Computed values

Hf4InSnC2 (P-6m2) by r2SCAN meta-GGA => calculated band-gap energy 0.0 eV
SrAg2SiSeS3 (P1) by r2SCAN shifted to the HSE06 gap => refractive index at 589 nm for light polarized at 45° to a 2.45, n at 589 nm along the indicatrix axis 50° from the crystallographic c axis 2.61, n (λ = 589 nm, E at 56° to b) 2.65
FrLa(SeO3)2 (C2/c) by r2SCAN meta-GGA => 5d-projected electron count per La site in the occupied bands 1.1, normalized first moment of the occupied La 5d projected density of states about the VBM -3.07 eV, 4f-projected electron count per La site in the occupied bands 0.2, normalized first moment of the occupied La 4f projected density of states about the VBM -1.92 eV, 4p-projected electron count per Se site in the occupied bands 2.1, normalized first moment of the occupied Se 4p projected density of states about the VBM -4.62 eV
CoPd2Te6 (C2/m) by r2SCAN+rVV10 => mean atoms-in-molecules (AIM) basin volume for Co 12.4 Å3, mean atoms-in-molecules (AIM) basin volume for Pd 18.1 Å3, mean atoms-in-molecules (AIM) basin volume for Te 27.7 Å3
K3GdGe3O8(OH)2 (Pnma) by r2SCAN meta-GGA => magnetic moment at the Gd site 6.84 μ_B
Pt5Bi2 (C2/c) by r2SCAN meta-GGA => EFG Vzz (Bi) -16.7 ×10²¹ V/m², EFG asymmetry parameter η at the Bi site 0.54, magnitude of the Bi quadrupole coupling constant 170 MHz, highest nuclear quadrupole resonance frequency of bismuth 27.7 MHz
Ba2Ni2Zn (R-3m) by r2SCAN+rVV10 => average Bader charge of Ba 0.70 e, average Bader charge of Ni -0.59 e, average Bader charge of Zn -0.17 e
TlAgBiBr6 (P-31c) by r2SCAN+rVV10 => real part of the relative permittivity at 633 nm 4.8, optical dielectric constant (imaginary part, 633 nm) 0.97
ReIr2 (Cmcm) by r2SCAN meta-GGA => mean atoms-in-molecules (AIM) basin volume for Re 13.1 Å3, mean atoms-in-molecules (AIM) basin volume for Ir 14.8 Å3
Ba2SbAs2 (P4/mbm) by r2SCAN+rVV10 => plasma frequency 2.52 eV, rms band velocity at the Fermi level 3.60 ×10⁵ m/s, ρ0λ product 29.3 ×10⁻¹⁶ Ω m², ħω_p,min 2.19 eV, maximum plasma energy ħω_p 2.67 eV, ρλ along the most favorable axis 27.4 ×10⁻¹⁶ Ω m²
C14H16AuS6 (P-1) by r2SCAN+rVV10 => shear elastic modulus 7.5 GPa, Young's modulus 19.2 GPa, Poisson ratio (ν) 0.28, theoretical density 2.30 g/cm3, bulk modulus (K) 13.1 GPa, universal anisotropy factor AU 5.3
C4H9NO2S (P-1) by r2SCAN+rVV10 => electron effective mass mn* (density of states) 6.4 m_0, effective DOS Nc (T = 300 K) 4e+20 cm⁻³, energy of the next conduction band above the lowest one 0.10 eV, valence-band hole effective mass 3.8 m_0, hole DOS effective mass 5.4 m_0, effective density of states in the valence band at 300 K 3.1e+20 cm⁻³
AuGe2SiP4 (Fmm2) by r2SCAN meta-GGA => average Bader charge of Au -0.19 e, average Bader charge of Ge 0.69 e, average Bader charge of Si 2.04 e, average Bader charge of P -0.81 e
Y6Bi5Sb (C2/m) by r2SCAN+rVV10 => D(EF) 0.12 per eV per atom
BaY4Au5 (P4/mmm) by r2SCAN meta-GGA => real part of the relative permittivity at 633 nm -3.5, optical dielectric constant (imaginary part, 633 nm) 6.3
ZrSnS3 (P2_1/m) by r2SCAN+rVV10 => nearest-neighbour Zr–S distance 2.52 Å, nearest-neighbour Sn–S distance 2.60 Å